Calculated properties

* tetragonal Rh₂PdCu₉ (P4/mmm), Au dopant on a Cu site (Au_Cu) (site 3 of 4), 1/36 substitution: PBEsol N(E) within ~0.4 eV of EF 0.735 states/eV per atom
* hexagonal Ta₂Nb₄CN₅ (P6̄m2), neutral C vacancy defect (Vac_C), pure-element reservoirs, 48-atom supercell: PBEsol defect formation enthalpy ΔHf 2.23 eV